First-principles data

Q: What does rev-vdW-DF2 give for PtS6Se2Zr3 (P3m1, no. 156)?
A: The mean atomic volume is 23 Å³/atom.

Q: What does SevenNet-0 (machine-learned potential) give for AgNiSi2Zr (I-4m2, no. 119)?
A: The mean atomic volume is 16 Å³/atom.

Task: estimate the DFT (PBEsol) result for Al4CaCo4N8Sr (P1, no. 1).
Answer: mean atomic volume 11 Å³/atom

Task: estimate the DFT (PBEsol) result for FePt3Zn2 (P4/mmm, no. 123).
Answer: mean atomic volume 14 Å³/atom

Task: estimate the DFT (PBEsol) result for Co3Au3Sn2 (Pm) (+1% uniaxial strain along [010]).
Answer: mean atomic volume 16 Å³/atom

Task: estimate the HSE06 hybrid DFT result for Rb2TeCl4Br2 (I4/mmm) (+0.8% uniaxial strain along [110]).
Answer: mean atomic volume 34 Å³/atom

Task: estimate the PET-OMat-S (machine-learned potential) result for Cu3GeTe4 (I-42m).
Answer: mean atomic volume 27 Å³/atom

Task: estimate the DFT (PBEsol) result for AgInNi2Sb (P3m1, no. 156).
Answer: mean atomic volume 17 Å³/atom